Task: estimate the WC result for the Ti_Y defect in Y6MoO12 in R-3 (substituted fraction x = 1/12) (remark: doubtful: it includes the strain energy of another functional's geometry).
Answer: energy of substitution 1.48 eV

Task: estimate the PBEsol result for the (100) surface of Pt2AuAg8 in C2/m (14.0 Å film).
Answer: surface energy per unit area 1.76 J m-2

Task: estimate the r²SCAN result for Ta5Mo in P-3m1.
Answer: density of states within about 0.4 eV of the Fermi energy 1.068 states/eV per atom

Q: What does PBEsol give for La3Au3AsP2H3 in R3 (remark: doubtful: the gap is so narrow that the bands may be inverted)?
A: The m_e* is 0.62 m_0.

Q: What does PBEsol give for half-Heusler MgCuSb in F-43m?
A: The theoretical bandgap is 0.00 eV.

Task: estimate the PBEsol+DMFT result for the Be_Ni defect in NiAl2O4 in I4_1/amd (substituted fraction x = 1/4).
Answer: maximum long-time d-shell magnetic moment in the paramagnetic phase 1.948 Bohr magnetons and max. d-shell μ_inst 1.964 Bohr magnetons

Task: estimate the PBEsol result for the Y_Ga^× defect in YAu2Ga2 in I4/mmm (vs. pure elements, 25 atoms/cell).
Answer: E_form 0.15 eV

Q: What does r²SCAN give for Ti4CoPd(101) in P4/mmm (11.4 Å thick)?
A: The ⟨d_NN⟩ is 2.558 Å, the vertical distance between the film's topmost and bottommost nuclei is 10.44 Å and the closest atom–atom distance is 2.266 Å.